DFT results

Ta,N-codoped polar orthorhombic HfO2 (Pca2₁) with Ta on 3.12% of cation sites and N on 1.56% of anion sites, relaxed lattice parameters and positions (zero stress), one Hf31TaO63N SQS, no configurational averaging
functional: DFT (PBEsol)
remark: not checked against measurements
mean optical permittivity: 5.23

polar Pca2_1 Hf0.5Zr0.5O2(001) slab between the (110) faces of two tungsten electrodes shorted together, 8 cation planes thick, ordered alloy, bcc W strained to fit the film, abrupt single-domain model, polarization counted from cubic fluorite, with Nb in place of all the outermost cations and 1/2 O added for each outermost cation at its top interface, polarized away from the top interface, planes counted from the interface that the polarization points away from
functional: r²SCAN+rVV10
remark: not checked against measurements
mean cation Bader charge in cation plane 7: 2.66 e
mean cation Bader charge in cation plane 8: 2.28 e